r2SCAN+rVV10 run on clean Ti(0001), surface Ti atom (bonded to 9 Ti; level with the surface's top heavy atom; one of 16 alike) finished: smallest bonded Ti–Ti distance = 2.77 Å, Ti-Ti bond length (max) = 2.93 Å
r2SCAN-D4//ωB97X-D3(BJ) run on gas-phase dissociative ionization e⁻ + InMe2(nPr) → InMe(nPr)⁺ + CH3 + 2 e⁻ (remark: not checked against measurements) finished: thermodynamic threshold (T = 0 K) = 8.12 eV
r2SCAN meta-GGA run on monoclinic zirconium oxide, bismuth on the zirconium site (BiZr), minimum-energy configuration at every charge state (remark: not checked against measurements) finished: relaxation volume in charge state +1 with the Fermi level at the valence band maximum = 2.2 Å^3, relaxation volume for q = +1, EF at the CBM = 2.4 Å^3, formation energy shift per percent of tensile biaxial (001) strain, q = +1, at EF = EV = -7 meV/%, strain sensitivity of the charged-state formation energy at the VBM, q = +1, uniaxial tensile stress along [100], signed per unit tensile strain = 26 meV/%
RPBE run on Σ43 (335)[1-10] symmetric tilt grain boundary in bcc Ta (remark: not checked against measurements; a lower structure may exist; may depend on the cell's size) finished: separation energy = 4.27 J m-2
transition-state theory on HSE06-D3(BJ)//r2SCAN+rVV10 run on a-Si3N4 with 4.3 NH2/nm² and 4.3 NH/nm², reaction N-H* + WF6 → N-WF5* + HF at a full inhibitor layer of acetylacetone (enol) (bound by Hacac + NH2* → C5H7O2* + NH3; 3.4 per nm²), 10 Pa gas pressure, 1.16 nm² cell (remark: not checked against measurements; a structure isn't fully relaxed; from a constrained structure, not a true saddle; its edge-sharing tetrahedra may be unusually reactive; one patch of a glass that a learned potential made; the final products' energy is unknown; the slab has a lower form; with estimated vibrations) finished: log₁₀ of the net reaction rate per surface site (s⁻¹) at 250 °C, side reactions ignored = -34.4, log₁₀ of the net reaction rate per surface site (s⁻¹) at 400 °C, side reactions ignored = -26.5, log₁₀ of the net reaction rate per surface site (s⁻¹) at 550 °C, side reactions ignored = -21.5
ωB97M-V//PBE0-D3(BJ) run on gaseous MoF2 finished: spin multiplicity of the ground state = 5
PBE0-D3(BJ)//ωB97X-D3(BJ) run on CH2BrCH2 + H⁻ channel of DEA to gaseous C2H5Br, parent molecule: bromoethane (remark: not checked against measurements) finished: thermodynamic threshold (T = 0 K) = 3.47 eV
HSE06 hybrid DFT run on h-boron nitride, complex of a boron vacancy defect and interstitial hydrogen (Vac(B)–H(i)), at the measured lattice, charge 0, spin 1, about C2v symmetry, nucleus: B with 3 N at 1.40 to 1.45 Å, 1.4 Å from the atom with the most spin, mean of 2 alike, the higher in isotropic coupling's size of 2 such (remark: in a test radical the isotropic part was over 25% off the all-electron value) finished: smallest-magnitude ¹¹B A-tensor principal component = -0.28 MHz, middle ¹¹B hyperfine tensor eigenvalue (ordered by magnitude) = -8.91 MHz, principal ¹¹B hyperfine coupling constant with the largest absolute value = -12.4 MHz, core spin-polarisation contribution to the ¹¹B Fermi contact term = 0.15 MHz
B3LYP-D4/C-PCM with 12 explicit outer waters run on neutral complex [TiO(C2F3O2)(OH)(H2O)3] in water, octahedral, singlet, ligand bound by 1 carboxyl O; ligand, in any protonation state: trifluoroacetate finished: mean coordination bond length ⟨Ti–O(carboxyl)⟩ = 2.101 Å, ⟨r(Ti–O_oxo)⟩ = 1.660 Å, d_avg(Ti–OH) = 1.894 Å, d_avg(Ti–OH₂) = 2.236 Å, number of hydrogen bonds donated to outer-sphere water molecules = 6, count of accepted hydrogen bonds from outer-sphere water = 4
ωB97M-V without VV10//ωB97X-D3(BJ) run on gaseous SiH3(vinyl), name: vinylsilane finished: total dipole moment = 0.74 D
DFT (PBEsol) run on Sc-substituted AlN in the rocksalt structure (Sc cation-site fraction 33.3%), unstressed, disorder represented by a single Al32Sc16N48 quasirandom cell (remark: the same calculation in r2SCAN+rVV10 missed its lab check) finished: total energy relative to the wurtzite structure = 39.5 meV per formula unit
r2SCAN+rVV10 run on wurtzite Al0.75Sc0.25N doped with 8.33% B on the cation sites, -2% biaxially strained (0001) film, disorder represented by a single Al32Sc12B4N48 SQS, concerted polarization flip through the flat-layered hexagonal structure finished: spontaneous polarization Ps (half the switched charge along c) = 129.8 μC cm⁻², mean anion displacement relative to the cations = 1.185 Å, mean effective charge of an anion over its switching displacement = -2.95 e
optB88-vdW//rev-vdW-DF2 run on surface reaction SiH2_ads → SiH_ads + H_ads on NiSi(111), Ni/Si termination (remark: the same calculation in rev-vdW-DF2 missed its lab check; the saddle has no imaginary mode on a rigid slab; the surface itself rearranges) finished: forward activation barrier from the adsorbed reactant = 0.41 eV
CCSD(T)//ωB97X-D3(BJ) run on In–S bond scission on electron attachment to gas-phase InS giving In⁻ and neutral S (remark: not checked against measurements; an atom's spin-orbit lowering may be too small) finished: thermodynamic threshold (T = 0 K) = 2.69 eV
DFT (PBEsol) run on asymmetric 22.6° grain boundary (13 -11 3)/(7 13 -9) (Σ13) in fcc Ir (remark: not checked against measurements) finished: grain boundary energy (γgb) = 1.76 J m-2
r2SCAN on HSE06 geometries run on 4H-carborundum (No. 186), complex of boron on the carbon site and a carbon vacancy defect (BC–VC), 4H polytype, charge 0, spin 1/2, on the quasi-cubic site of C and the quasi-cubic site of C, about C1 symmetry, nucleus: Si with 2 C at 1.87 Å and 1 B at 1.92 Å, 3.23 Å from the atom with the most spin finished: integrated spin magnetization in the atom's Voronoi volume = 0.116 electrons